DFT results

Compound	Case	Functional	Remark	Result
Ga-Zn-O in the amorphous phase (Ga:Zn at. ratio 1:1)	O atom (bonded to 2 Ga and 1 Zn; 3.16 Å from the defect) at an O vacancy (charge +2; the missing O was bonded to 2 Ga and 1 Zn; nearest metals Zn at 2.5 Å, Ga at 2.9 Å, Ga at 2.9 Å, Zn at 2.9 Å and Ga at 3.1 Å)	LAK on r2SCAN geometries	such values missed their lab check; a learned potential made the glass; includes a lasting rearrangement of the glass	quadrupole coupling C_Q of ¹⁷O 4.90 MHz
non-crystalline Ga2O3	O atom (neighbours Ga at 1.87 Å (which has 4 O), Ga at 1.94 Å (6 O), Ga at 1.94 Å (3 O); 2.71 Å from the defect) at interstitial H (charge -1; as H on metal; nearest metals Ga at 1.5 Å, Ga at 2.6 Å, Ga at 3.4 Å, Ga at 3.4 Å and Ga at 3.5 Å)	DFT (r2SCAN)	such values missed their lab check; a learned potential made the glass; usually not the lowest form at this charge	quadrupole coupling C_Q of ¹⁷O 6.43 MHz; field-gradient asymmetry η 0.35